DFT results

hybrid DFT (HSE06) run on BaHfSb2 (R-3m) (remark: without LO-TO splitting) finished: highest phonon wavenumber at q = 0 (without LO–TO splitting) = 146 cm-1
DFT-PBEsol run on LiAgAl2Se4 (I-42m) (remark: without LO-TO splitting) finished: highest phonon wavenumber at q = 0 (without LO–TO splitting) = 407 cm-1
MACE-MPA-0 (machine-learned potential) run on CaAu2AgZn2 (P-3m1), -3% biaxial strain in the (0001) plane, other dimensions held (remark: without LO-TO splitting) finished: highest phonon wavenumber at q = 0 (without LO–TO splitting) = 189 cm-1
hybrid DFT (HSE06) run on LaAuAs (I41md) (remark: without LO-TO splitting) finished: highest phonon wavenumber at q = 0 (without LO–TO splitting) = 214 cm-1